Calculated properties

Al3Ti (space group No. 139), interstitial O diffusion by RPBE on rescaled r2SCAN geometries (remark: not checked against measurements) → classical energy barrier to three-dimensional migration (no ZPE) 0.38 eV, migration energy Em for three-dimensional diffusion including r2SCAN ZPE 0.37 eV
TiB2 (space group No. 191), interstitial H diffusion by DFT-r2SCAN (remark: not checked against measurements) → classical energy barrier to three-dimensional migration (no ZPE) 1.54 eV, ZPE-corrected migration barrier for 3D diffusion 1.56 eV
AlNi (space group No. 221), interstitial Ar diffusion by PBEsol on rescaled r2SCAN geometries (remark: not checked against measurements; the small cell strains the interstitial, raising its energy; the small cell strains the saddle, raising its energy) → classical energy barrier to three-dimensional migration (no ZPE) 0.16 eV, migration energy Em for three-dimensional diffusion including r2SCAN ZPE 0.14 eV
AlCo (space group No. 221), interstitial F diffusion by DFT-r2SCAN (remark: not checked against measurements; run without spin, though r2SCAN would give the crystal moments) → classical energy barrier to three-dimensional migration (no ZPE) 0.22 eV, ZPE-corrected migration barrier for 3D diffusion 0.20 eV
Ti (space group No. 194), interstitial H diffusion by DFT-r2SCAN (remark: this method missed its lab check on activation energies) → classical energy barrier to three-dimensional migration (no ZPE) 0.55 eV, ZPE-corrected migration barrier for 3D diffusion 0.57 eV
Al2Cu (space group No. 140), interstitial F diffusion by RPBE on rescaled r2SCAN geometries (remark: not checked against measurements) → classical energy barrier to three-dimensional migration (no ZPE) 1.18 eV, migration energy Em for three-dimensional diffusion including r2SCAN ZPE 1.16 eV
TiSi2 (space group No. 70), interstitial S diffusion, at the energy minimum S displaces one Si atom and sits on its lattice site by DFT-r2SCAN (remark: not checked against measurements) → classical energy barrier to three-dimensional migration (no ZPE) 1.27 eV, ZPE-corrected migration barrier for 3D diffusion 1.26 eV
HfC (space group No. 225), interstitial H diffusion by DFT-r2SCAN (remark: not checked against measurements) → classical energy barrier to three-dimensional migration (no ZPE) 0.72 eV, ZPE-corrected migration barrier for 3D diffusion 0.56 eV
Ru (space group No. 194), interstitial P diffusion by r2SCAN+rVV10 on rescaled r2SCAN geometries (remark: not checked against measurements; the small cell strains the interstitial, raising its energy; the small cell strains the saddle, raising its energy) → classical energy barrier to three-dimensional migration (no ZPE) 1.05 eV, migration energy Em for three-dimensional diffusion including r2SCAN ZPE 1.02 eV
NiSi (space group No. 62), interstitial N diffusion by r2SCAN+rVV10 on rescaled r2SCAN geometries (remark: not checked against measurements; one hop wasn't confirmed by a DFT saddle, so a barrier may be higher; reaching this path from the most stable site may cost more) → classical energy barrier to three-dimensional migration (no ZPE) 1.13 eV, migration energy Em for three-dimensional diffusion including r2SCAN ZPE 1.10 eV
Cu (space group No. 225), interstitial C diffusion by DFT-r2SCAN (remark: this method missed its lab check on diffusivities) → classical energy barrier to three-dimensional migration (no ZPE) 1.16 eV, ZPE-corrected migration barrier for 3D diffusion 1.13 eV
Ir (space group Fm-3m), I migration by the interstitial mechanism, on the way I takes a site of Ir and pushes that atom out by RPBE on rescaled r2SCAN geometries (remark: not checked against measurements; the small cell strains the interstitial, raising its energy; the small cell strains the saddle, raising its energy) → classical energy barrier to three-dimensional migration (no ZPE) 1.56 eV, migration energy Em for three-dimensional diffusion including r2SCAN ZPE 1.55 eV
Ag (space group No. 225), interstitial F diffusion by RPBE on rescaled r2SCAN geometries (remark: not checked against measurements) → classical energy barrier to three-dimensional migration (no ZPE) 0.21 eV, migration energy Em for three-dimensional diffusion including r2SCAN ZPE 0.21 eV
W (space group No. 229), interstitial N diffusion by RPBE on rescaled r2SCAN geometries (remark: the same calculation in r2SCAN missed its lab check on diffusivities) → classical energy barrier to three-dimensional migration (no ZPE) 0.72 eV, migration energy Em for three-dimensional diffusion including r2SCAN ZPE 0.70 eV
RhAl (space group Pm-3m), Cl migration by the interstitial mechanism by DFT-r2SCAN (remark: not checked against measurements; the small cell strains the interstitial, raising its energy; the small cell strains the saddle, raising its energy) → classical energy barrier to three-dimensional migration (no ZPE) 0.40 eV, ZPE-corrected migration barrier for 3D diffusion 0.38 eV
Pt (space group No. 225), interstitial Cl diffusion by RPBE on rescaled r2SCAN geometries (remark: not checked against measurements; run without spin, though r2SCAN would give the crystal moments; the small cell strains the interstitial, raising its energy; the small cell strains the saddle, raising its energy) → classical energy barrier to three-dimensional migration (no ZPE) 0.88 eV, migration energy Em for three-dimensional diffusion including r2SCAN ZPE 0.85 eV
RhSi (space group No. 62), interstitial H diffusion by PBEsol on rescaled r2SCAN geometries (remark: not checked against measurements) → classical energy barrier to three-dimensional migration (no ZPE) 0.56 eV, migration energy Em for three-dimensional diffusion including r2SCAN ZPE 0.59 eV
ScAl3 (space group No. 221), interstitial F diffusion by RPBE on rescaled r2SCAN geometries (remark: not checked against measurements) → classical energy barrier to three-dimensional migration (no ZPE) 0.51 eV, migration energy Em for three-dimensional diffusion including r2SCAN ZPE 0.50 eV
Rh (space group No. 225), interstitial H diffusion by RPBE on rescaled r2SCAN geometries (remark: the same calculation in r2SCAN missed its lab check on activation energies) → classical energy barrier to three-dimensional migration (no ZPE) 0.37 eV, migration energy Em for three-dimensional diffusion including r2SCAN ZPE 0.45 eV